Simulation summary

Co3CdN (space group Pm-3m), O substituting for N, 1 in 7 by DFT (PBEsol) → substitutional energy -0.36 eV
Hf2FeIn (space group P4/mmm), (110) surface, 4.3 Å thick by mBEEF → average DOS within approximately ±0.2 eV of the Fermi level 0.885 states/eV per atom
BaGeAs (space group P-6m2), (11-20) surface, 9.2 Å thick by optB88-vdW (remark: doubtful: it includes the strain energy of another functional's geometry) → specific surface energy 0.49 J m-2
ordered In0.2Ga0.8P (space group R3m), (11-20) surface, 3.9 Å thick by DFT-LDA → ionisation energy 5.75 eV
B1 ZrN, Y at the Zr position (Y_Zr), 1 out of 16 by HSE06 hybrid DFT (remark: doubtful) → substitutional energy 0.09 eV
Hf3SnSSe7 (space group P3m1), neutral Se vacancy defect (Vac_Se) (site 5 of 7), supercell of 36 atoms by r2SCAN+rVV10 (remark: doubtful: the moment doesn't fit the electron count, so bands are partly filled on this k-mesh) → net spin magnetization integrated over the cell 1.546 μB, largest local magnetic moment (spin contribution) 0.243 μB
CuGaW2O8 (space group C2/c), P at the O position (P_O) (next to 1 Cu and 2 W), 1 out of 32 by HSE06 hybrid DFT → calculated largest energy gap near the Fermi level 1.319 eV, calculated electronic gap between occupied and empty levels 1.319 eV, net spin magnetization integrated over the cell 1 μB, largest local magnetic moment (spin contribution) 0.418 μB
CrSi4P4 (space group P1) by r2SCAN meta-GGA (remark: doubtful: the average over energy may be far from the value at the Fermi level itself, and can even change the other way) → spin polarisation of the electronic states near the Fermi level -93.90 %
LaPt4Zn (space group Cmmm), Hg at the Zn position (Hg_Zn), 1 out of 6 by DFT (PBEsol) → average DOS within approximately ±0.4 eV of the Fermi level 0.429 states/eV per atom
CsBeF3 (space group P212121), (001) surface, 19.4 Å thick by DFT (PBEsol) → CBM depth below vacuum 0.67 eV
YScGa (space group Pnma), (001) surface, 8.2 Å thick by r2SCAN+SOC → calculated E_g 0.00 eV
InAl2N3 (space group Cc), (010) surface, 9.7 Å thick by r2SCAN meta-GGA → ionisation energy 5.31 eV
Sc4IrCu2In (space group R-3m), (11-20) surface, 11.6 Å thick by DFT (PBEsol) → specific surface energy 1.37 J m-2
Ba3SiO5 (space group I4/mcm), Nb at the Si position (Nb_Si), 1 out of 4 by DFT (PBEsol) → net spin magnetization integrated over the cell 1 μB, largest local magnetic moment (spin contribution) 0.165 μB
SrSeO3 (space group P21/m), (001) surface, 18.7 Å thick by PBEsol+D3(BJ) (remark: doubtful: it includes the strain energy of another functional's geometry) → specific surface energy 0.53 J m-2
Li2SrAg2P2 (space group R-3m), Sn at the P position (Sn_P), 1 out of 8 by r2SCAN meta-GGA → average DOS within approximately ±0.4 eV of the Fermi level 0.123 states/eV per atom
Ti4Fe4Co3IrIn4 (space group P-43m) by SevenNet-0 (machine-learned potential) → highest Γ-point phonon frequency of the simulation cell 232.5 cm-1, enthalpy of mixing ΔH_mix from the F-43m end members TiFeIrIn and TiFeCoIn 5.566 meV/atom
Cd3HgZnS5 (space group R3m) by HSE06 hybrid DFT → calculated min. direct gap 1.557 eV
MgSn7O8 (space group I4mm), Al at the Sn position (Al_Sn) (site 4 of 7), 1 out of 14 by PET-OMAD-S+D3(BJ) (machine-learned potential) → substitutional energy -1.10 eV
Sc13Ag13S2O24 (space group P-1), near configuration by HSE06 hybrid DFT → calculated largest energy gap near the Fermi level 3.375 eV, calculated electronic gap between occupied and empty levels 3.375 eV, pair interaction energy E_int (negative values indicate attraction) -0.248 eV
Sc3BiTe2 (space group Immm), (001) surface, 18.6 Å thick by HSE06 hybrid DFT → average DOS within approximately ±0.2 eV of the Fermi level 0.592 states/eV per atom
ZrGeO4 (space group P4/nbm) by TASK → effective mass of electrons 1.24 mₑ
LaBiO2Se (space group P21/m), (010) surface, 4.1 Å thick by PBEsol+D3 (remark: doubtful: it includes the strain energy of another functional's geometry) → specific surface energy 0.80 J m-2
In4GaAl3N8 (space group Cm), neutral N vacancy defect (Vac_N) (site 6 of 8), 32 atoms per supercell, pure elements as reference by PET-OMat-S+D3(BJ) (machine-learned potential) → formation enthalpy 1.40 eV